formula	case	theory	remark	E_des(etch product) [eV]
chlorinated monoclinic HfO2(-111), with 9.2 Cl per nm²	reaction Hf(CO)* + 4 Cl* → Hf vacancy + HfCl4(CO)(g) at a top Hf atom (originally bonded to 4 O and 3 Cl), 1.31 nm² cell	ωB97M-V//r2SCAN+rVV10	not checked against measurements; includes the strain of a crowded layer; may include a rearrangement of the surface	1.82
(111) surface of copper with one adatom	reaction Cu(hfac)* → Cu(hfac)(g) at the added Cu atom (originally bonded to 3 Cu), surface area of 1.37 nm² per cell	rev-vdW-DF2//r2SCAN+rVV10	not checked against measurements	2.15
(100) surface of HfF4 with one extra HfF4 unit	reaction Hf(CH3)3* + F* → HfF(CH3)3(g) at the added Hf atom (originally bonded to 6 F), surface area of 1.52 nm² per cell	RPBE//r2SCAN+rVV10	not checked against measurements	0.24
F-terminated m-HfO2(-111) (18.3 F nm⁻²)	reaction Hf(hfac)3* + F* → Hf vacancy + HfF(hfac)3(g) at a top Hf atom (originally bonded to already come out onto the surface, 6.3 Å from its site, and has 6 F), for a reconstructed variant of the surface, lateral cell area 1.31 nm²	r2SCAN+rVV10	not checked against measurements; crowded by its periodic images; the surface has many rebuilt forms, and lower ones may exist; the surface is metastable, as it has a lower form	3.38
(001) facet of CuCl2	reaction Cu(HCOO)2* → Cu vacancy + Cu(HCOO)2(g) at a top Cu atom (originally bonded to 4 Cl), surface area of 1.67 nm² per cell	RPBE//r2SCAN+rVV10	not checked against measurements; a lower magnetic state may exist; a state may be metastable; its electronic state is in doubt	0.15
fluorinated wurtzite ZnO(10-10) with 11.9 F/nm²	reaction Zn(OCH3)* + F* → Zn vacancy + ZnF(OCH3)(g) at a top Zn atom (originally bonded to 4 F and 1 O), surface area of 1.34 nm² per cell	ωB97M-V//r2SCAN+rVV10	not checked against measurements; the surface is metastable, as it has a lower form	3.13
(0001) facet of LaF3	reaction La(THF)* + 3 F* → La vacancy + LaF3(THF)(g) at a top La atom (originally bonded to 9 F), surface area of 1.33 nm² per cell	RPBE//r2SCAN+rVV10	not checked against measurements	2.43
(01-12) facet of InF3	reaction In(py)* + 3 F* → In vacancy + InF3(py)(g) (py = pyridine) at a top In atom (originally bonded to 6 F), surface area of 1.17 nm² per cell	ωB97M-V//r2SCAN+rVV10	not checked against measurements	4.44
(10-14) facet of CoCl2	reaction Co(NH3)2* + 2 Cl* → Co vacancy + CoCl2(NH3)2(g) at a top Co atom (originally bonded to 5 Cl), surface area of 1.49 nm² per cell	r2SCAN+rVV10	not checked against measurements; another spin state is close in energy	2.44
amorphous form of HfF4	reaction HfI4* → Hf vacancy + HfI4(g) at a top Hf atom (originally bonded to 6 F), surface area of 1.39 nm² per cell	RPBE//r2SCAN+rVV10	not checked against measurements; a state may be metastable; one site of one small amorphous model	-1.09
bare bixbyite In2O3(111)	reaction InCl3(NMe3)2* + 3 H* (on O) → In vacancy holding 3 H + InCl3(NMe3)2(g) at a top In atom (originally bonded to 5 O), 1.78 nm² cell	HSE06-D3(BJ)//r2SCAN+rVV10	not checked against measurements; a state may be metastable	1.69
clean NiO(100)	reaction Ni(acac)2* + 2 H* (on O) → Ni vacancy holding 2 H + Ni(acac)2(g) at a top Ni atom (originally bonded to 5 O), surface area of 1.38 nm² per cell	HSE06-D3(BJ)//r2SCAN+rVV10	not checked against measurements; another spin state is close in energy; crowded by its periodic images	2.90
(10-14) facet of MgCl2	reaction Mg(THF)* + 2 Cl* → Mg vacancy + MgCl2(THF)(g) at a top Mg atom (originally bonded to 5 Cl), surface area of 1.56 nm² per cell	ωB97M-V//r2SCAN+rVV10	not checked against measurements	3.28
(10-14) facet of NiCl2	reaction Ni(OiPr)2* → Ni vacancy + Ni(OiPr)2(g) at a top Ni atom (originally bonded to 5 Cl), surface area of 1.44 nm² per cell	HSE06-D3(BJ)//r2SCAN+rVV10	not checked against measurements	3.35
(010) facet of YF3	reaction Y(hfac)* + 2 F* → Y vacancy + YF2(hfac)(g) at a top Y atom (originally bonded to 8 F), surface area of 1.66 nm² per cell	ωB97M-V//r2SCAN+rVV10	not checked against measurements	6.17
bare amorphous Al2O3	reaction AlCl3(py)2* + 3 H* (on O) → Al vacancy holding 3 H + AlCl3(py)2(g) (py = pyridine) at a top Al atom (originally bonded to 3 O), 1.11 nm² cell	ωB97M-V//r2SCAN+rVV10	not checked against measurements; a state may be metastable; crowded by its periodic images; one patch of a glass that a learned potential made	2.58
fivefold-coordinated site on the α-AlF3 (01-12) surface	reaction Al(acac)2* + F* → Al vacancy + AlF(acac)2(g) at a top Al atom (originally bonded to 5 F), surface area of 1.92 nm² per cell	rev-vdW-DF2//r2SCAN+rVV10	not checked against measurements; a state may be metastable	4.44
fluorinated β-Ga2O3(010), θ(F) = 11.6 nm⁻²	reaction Ga(acac)* + 2 F* → Ga vacancy + GaF2(acac)(g) at a top Ga atom (originally bonded to 3 F and 2 O), surface area of 1.37 nm² per cell	rev-vdW-DF2//r2SCAN+rVV10	not checked against measurements; the surface is metastable, as it has a lower form	3.94
amorphous form of ZrF4	reaction ZrCl2* + 2 F* → Zr vacancy + ZrF2Cl2(g) at a top Zr atom (originally bonded to 6 F), surface area of 1.39 nm² per cell	HSE06-D3(BJ)//r2SCAN+rVV10	not checked against measurements; a state may be metastable; one site of one small amorphous model	2.40
(110) facet of ZnF2	reaction Zn(OCH3)* + F* → Zn vacancy + ZnF(OCH3)(g) at a top Zn atom (originally bonded to 5 F), surface area of 1.65 nm² per cell	RPBE//r2SCAN+rVV10	not checked against measurements	1.93
(101) facet of anatase TiO2, fluorinated with 10.3 F per nm²	reaction Ti(CH3)3* + F* → Ti vacancy + TiF(CH3)3(g) at a top Ti atom (originally bonded to 4 O and 2 F), surface area of 1.16 nm² per cell	RPBE//r2SCAN+rVV10	not checked against measurements; a state may be metastable	-0.81
fluorinated bixbyite Y2O3(111) with 3.1 F/nm²	reaction Y(hfac)2* + F* → Y vacancy + YF(hfac)2(g) at a top Y atom (originally bonded to 3 O and 3 F), surface area of 1.94 nm² per cell	r2SCAN+rVV10	not checked against measurements; a state may be metastable	7.51
CaF2(111)	reaction Ca* + 2 F* → Ca vacancy + CaF2(g) at a top Ca atom (originally bonded to 7 F), 1.52 nm² cell	RPBE//r2SCAN+rVV10	not checked against measurements	4.75
(001) facet of SnF4	reaction Sn(HCOO)* + 3 F* → Sn vacancy + SnF3(HCOO)(g) at a top Sn atom (originally bonded to 6 F), surface area of 1.65 nm² per cell	ωB97M-V//r2SCAN+rVV10	not checked against measurements	4.11